WRu3 (I4/mmm)
functional: GGA-PBEsol
remark: without LO-TO splitting
top zone-centre optical mode: 206 cm-1

Ni2AuSn (Fm-3m)
functional: LDA
bulk modulus B: 191 GPa

CdTiWO6 (P312)
functional: GGA-PBEsol
remark: without LO-TO splitting
top zone-centre optical mode: 784 cm-1

Ti2Sn (I4/mmm), on the lattice of Hf2Sn
functional: HISS
lowest zone-centre optic mode frequency (negative when imaginary): -45.46 cm-1

RhGaS (Pmn2_1)
functional: GAM
lowest zone-centre optic mode frequency (negative when imaginary): 78.60 cm-1

GaAlB2As4 (Pm)
functional: GGA-PBEsol
aggregate compressional wave velocity VP: 5.993 km/s
polycrystalline shear wave velocity: 3.579 km/s
Debye temperature from elastic constants: 449.9 K

TaAuNi2 (I4/mmm), on the lattice of TaRhNi2
functional: rMS-RPBEl
magnetization M: 0.00 Bohr magnetons per atom

CdPb2Sn2Te5 (Imm2)
functional: GGA-PBEsol
density of states N(E) averaged over approximately EF ± 0.2 eV: 0.113 states/eV per atom

RbAg2RhF6 (R-3)
functional: rVV10
remark: doubtful
directional harmonic mean hole mass ⟨1/mh*⟩⁻¹: 8.268 m_e

MgZn7SSe7 (P3m1)
functional: r2SCAN+rVV10
directional harmonic mean hole mass ⟨1/mh*⟩⁻¹: 0.416 m_e

Hf2Zr2VMoNi2 (I4mm)
functional: PET-OMat-S (machine-learned potential)
polycrystalline shear wave velocity: 2.024 km/s
Debye temperature from elastic constants: 261.8 K

Sr4Ag2N (I4/mmm)
functional: GGA-PBEsol
volume per atom: 29.7 Å³ per atom

Sc4PdNi2Cu (R-3m), +4.5% shear strain between [0001] and [1-100]
functional: LDA
density of states N(E) averaged over approximately EF ± 0.2 eV: 0.700 states/eV per atom

GeSi3 (Cmcm), -2.25% biaxial strain in the (001) plane, other dimensions held
functional: LDA
strain energy: 15.38 meV atom⁻¹
average in-plane stress (tensile positive): -5.593 GPa

Ba4N2HBr (R-3m), +0.75% biaxial strain in the (0001) plane
functional: HSE
calculated band gap: 1.99 eV

Y2MnCo2 (Immm)
functional: HSE
magnetization M: 1.38 Bohr magnetons per atom

MgCuTeF (P4/nmm)
functional: r²SCAN
E_form: -1.47 eV/atom

Rb2AuI (Cmcm)
functional: HSE
calculated band gap: 0.96 eV

TaNi (P4/mmm), on the lattice of TaPt
functional: r2SCAN+SOC
magnetization M: 0.12 Bohr magnetons per atom

Sc4ZrO4 (I4/m)
functional: GGA-PBEsol
density of states N(E) averaged over approximately EF ± 0.2 eV: 0.452 states/eV per atom
G_VRH: 93.25 GPa
VRH-averaged elastic modulus E: 237.2 GPa
elastic stiffness constant C11: 307.9 GPa
elastic stiffness constant C12: 91.31 GPa
elastic stiffness constant C13: 112.8 GPa

CaSr2Br6 (R-3m)
functional: SOGGA
electron effective mass m*: 0.34 m_e

ZrMo2CN2 (I4mm), on the lattice of ZrNb2CN2
functional: GGA-PBEsol
ρλ along the c-axis: 64.51 10⁻¹⁶ Ω m²

La3ScS4 (Cmmm)
functional: GGA-PBEsol
density of states N(E) averaged over approximately EF ± 0.2 eV: 0.524 states/eV per atom
G_VRH: 41.76 GPa
VRH-averaged elastic modulus E: 108.8 GPa
VRH Poisson's ratio: 0.303
aggregate compressional wave velocity VP: 5.221 km/s
polycrystalline shear wave velocity: 2.777 km/s

Sr3Fe2O5 (Immm)
functional: r²SCAN
magnetization M: 0.74 Bohr magnetons per atom

MgTaIr2 (Pmmm)
functional: GGA-PBEsol
E_form: -0.52 eV/atom

AlB5N6 (P3m1)
functional: r²SCAN
unit-cell parameter a: 2.645 Å
unit cell dimension c: 13.14 Å
mass density: 3.442 g/cm3
mean nearest-neighbour (NN) spacing: 1.576 Å
shortest center-to-vertex distance in the B coordination polyhedron: 1.529 Å
first-shell B bond distance (max.): 1.618 Å

CuGaCl4 (I-4)
functional: HSE
unit-cell parameter a: 5.817 Å
unit cell dimension c: 10.04 Å
mass density: 2.688 g/cm3
mean nearest-neighbour (NN) spacing: 2.223 Å
mean Ga–neighbor distance (4 nearest neighbors): 2.196 Å

ScZrInGa (P4mm)
functional: AM05+SOC
remark: doubtful
average electron speed at the Fermi level: 2.443 10⁵ m/s

Rh2Cu3 (I4/mmm), at 4 GPa
functional: HISS
remark: doubtful: it relaxed to a cell whose proportions differ from the given one's by over 8%
volume per atom: 12.7 Å³ per atom

zirconium carbosulfide MAX phase, +3% biaxial strain in the (10-10) plane
functional: HSE
density of states N(E) averaged over approximately EF ± 0.2 eV: 0.188 states/eV per atom

Be2ZnCdTe4 (Pm)
functional: r2SCAN+D3(BJ)-ATM
electron effective mass m*: 0.39 m_e

Nb5Cr (P4/mmm)
functional: mBEEF
density of states N(E) averaged over approximately EF ± 0.2 eV: 1.270 states/eV per atom